DFT results

Calculations on the (100) FeNiB<sub>2</sub> surface (space group Pmn2<sub>1</sub>, #31) (film thickness 4.6 Å) with PET-MAD-S 1.6 (machine-learned potential) yield a surface energy of 3.01 J/m2.
With DFT-PBEsol, we obtain for the (010) Ge<sub>2</sub>STe surface (space group Cm, #8) (film thickness 12.1 Å) (remark: doubtful: it includes the strain energy of another functional's geometry) a surface energy of 0.37 J/m2.
With DFT-PBE, we obtain for the (11-20) BeHg<sub>2</sub>Zn<sub>2</sub>Te<sub>5</sub> surface (space group R3m, #160) (film thickness 8.8 Å) a surface energy of 0.11 J/m2.
With revPBE, we obtain for the (100) Hg<sub>5</sub>Se<sub>2</sub>Te<sub>3</sub> surface (space group C2, #5) (film thickness 10.3 Å) (remark: doubtful: it includes the strain energy of another functional's geometry) a surface energy of 0.18 J/m2.
With DFT (LDA), we obtain for the (100) surface of MgTa2O6 (space group P42/mnm) (7.1 Å film) (remark: doubtful: it includes the strain energy of another functional's geometry) a surface energy of 1.48 J/m2.
Calculations on the (110) V<sub>2</sub>CN surface (space group P4/mmm, #123) (film thickness 4.1 Å) with DFT-PBEsol (remark: doubtful: it includes the strain energy of another functional's geometry) yield a surface energy of 1.54 J/m2.
With WC, we obtain for the (100) CoCuGe<sub>2</sub> surface (space group Pmn2<sub>1</sub>, #31) (film thickness 8.7 Å) (remark: doubtful: it includes the strain energy of another functional's geometry) a surface energy of 1.56 J/m2.
With MEAM (force field), we obtain for the (11-20) L11 CoPt surface (space group R-3m, #166) (film thickness 8.0 Å) a surface energy of 2.30 J/m2.